ilmenite-type CaSnO₃(10-14) on a tetragonal SnO₂(100) substrate, coincidence cell 2; r2SCAN+rVV10; work of interfacial separation: 1.74 J/m^2; shortest nearest-neighbor distance across the interface: 2.05 Å; interface dipole potential step ΔV: -1.03 eV
Hf6BeGe2 (space group P-62m), partner: sapphire(0001); r2SCAN; r2SCAN-calculated adhesion work of the interface with (0001) sapphire: 1.80 J/m^2; wetting ratio on sapphire(0001) (r2SCAN): 0.45
P42/mnm SnO2(110) on F-43m SiC(110); r2SCAN+rVV10 with HSE06 band edges; valence-band offset (SnO₂ minus SiC): -1.79 eV; conduction-band offset (SnO₂ minus SiC): -1.16 eV
film of t-ZrO₂(101) on α-GaGeTe(0001); r2SCAN+rVV10 with HSE06 band edges; valence-band offset (ZrO₂ minus GaGeTe): -3.17 eV; conduction-band offset (ZrO₂ minus GaGeTe): 1.72 eV
trigonal TiSe₂(0001) on a cubic ZnTe(100) substrate, coincidence cell 2; r2SCAN+rVV10 with HSE06 band edges (remark: this method failed a lab check: a barrier's change between two metals on one substrate); Schottky barrier height for electrons: 2.13 eV; Schottky barrier height for holes: -0.100 eV
β-Al0.5Ga1.5O3/β-Al1.5Ga0.5O3 on β-Al0.5Ga1.5O3(−201); a dielectric-dependent hybrid+SOC; conduction-band offset (β-Al₁.₅Ga₀.₅O₃ minus β-Al₀.₅Ga₁.₅O₃): 0.887 eV; computed energy gap of β-Al₀.₅Ga₁.₅O₃: 5.55 eV; computed energy gap of β-Al₁.₅Ga₀.₅O₃: 6.79 eV
film of orthorhombic Bi₂MoO₆(100) on hexagonal MoSe₂(0001); r2SCAN+rVV10 with HSE06 band edges; valence-band offset (Bi₂MoO₆ minus MoSe₂): -1.65 eV; conduction-band offset (Bi₂MoO₆ minus MoSe₂): -0.00981 eV
single-layer α-In₂Se₃ (octahedral In down)/Cu(100); r2SCAN+rVV10 (remark: the sheet didn't stay whole); unrelaxed work of separation W_sep: 1.62 J/m^2; interfacial spacing: 2.07 Å; work function Φ of the contact: 4.66 eV; shift of the vacuum level caused by the 2D overlayer: -0.719 eV
cubic BaO(100) on a tetragonal Ga₂AsP(100) [zincblende (110)] substrate, coincidence cell 2; r2SCAN+rVV10; work of interfacial separation: 0.849 J/m^2; shortest nearest-neighbor distance across the interface: 1.89 Å; interface dipole potential step ΔV: -2.87 eV
W6RuC7 (space group P-6m2); r2SCAN; bulk modulus B: 397 GPa
Ta₃HfN₆ (space group P2₁/m, monoclinic); r2SCAN; atomic volume: 10.9 Å³ per atom
film of rhombohedral LaAlO₃(10-14) on orthorhombic Na₂PtO₂(001); r2SCAN+rVV10 with HSE06 band edges; valence-band offset (LaAlO₃ minus Na₂PtO₂): -2.07 eV; conduction-band offset (LaAlO₃ minus Na₂PtO₂): -0.0160 eV
B₄C (space group P-1, triclinic); r2SCAN+rVV10; heat of formation: -0.13 eV atom⁻¹; vs experiment: B4C (R-3m): formation enthalpy -71.58 kJ/mol (298 K)
trigonal Ti₂O(01-11) on a tetragonal CuGaTe₂(103) substrate; r2SCAN+rVV10 (remark: this method failed a lab check: work of separation); work of interfacial separation: 1.82 J/m^2
monoclinic LaNbO₄(010) on a monoclinic YNbO₄(010) substrate; r2SCAN+rVV10; work of interfacial separation: 1.79 J/m^2; shortest nearest-neighbor distance across the interface: 2.38 Å; interface dipole potential step ΔV: -0.527 eV
face-centered cubic Th(100) on a cubic SrO(100) substrate, coincidence cell 2; r2SCAN+rVV10 with HSE06 band edges (remark: this method failed a lab check: a barrier's change between two metals on one substrate); Schottky barrier height for electrons: 0.418 eV; Schottky barrier height for holes: 4.36 eV